According to GGA-PBEsol, CuCoNi2Al4 [Pmmm] (-1% uniaxial strain along [010]) has a lattice constant a of 2.873 angstrom, a b lattice parameter of 5.686 angstrom, a c-axis lattice parameter of 5.808 angstrom, a theoretical density of 6.088 g cm⁻³, an average nearest-neighbor distance ⟨d<sub>NN</sub>⟩ of 2.472 angstrom and a minimum distance from Cu to its nearest neighbors of 2.521 angstrom.
According to GGA-PBEsol, Gd2AuSn4 [P-4m2] (-1.2% uniaxial strain along [100]) has a cell volume per atom of 25 A^3/atom.
At the PET-OMat-S (machine-learned potential) level, tetragonal HfZrO<sub>4</sub> (hafnium zirconate) [P-4m2] (2 GPa) shows a cell volume per atom of 11 A^3/atom.
At the GGA-PBE level, Re3C [Cmcm] (at 6 GPa) shows a lattice constant a of 2.793 angstrom, a b lattice parameter of 9.256 angstrom, a c-axis lattice parameter of 7.593 angstrom, a theoretical density of 19.31 g cm⁻³ and an average nearest-neighbor distance ⟨d<sub>NN</sub>⟩ of 2.155 angstrom.